Simulation summary

Formula; Symmetry; System; Theory; Remark; ΔEf [eV]
Bi2IrMg6; P31m; neutral magnesium vacancy (8-fold site), 27-atom simulation cell, with respect to the elemental phases; MACE-MPA-0 (machine-learned potential); doubtful: it relaxed to a cell whose proportions differ from the given one's by over 8%; 1.55
F6RaW; R-3m; neutral interstitial fluorine, 24-atom simulation cell, with respect to the elemental phases; r2SCAN; -; -3.91
Al2CuRh3; P4/mmm; neutral aluminum vacancy, 24-atom simulation cell, with respect to the elemental phases; BEEF-vdW; doubtful: it includes the strain energy of another functional's geometry; 3.66
Ca4GeN8Sn3; R-3m; neutral calcium vacancy (site 2 of 2), 32-atom simulation cell, with respect to the elemental phases; PET-OMat-S (machine-learned potential); -; 5.27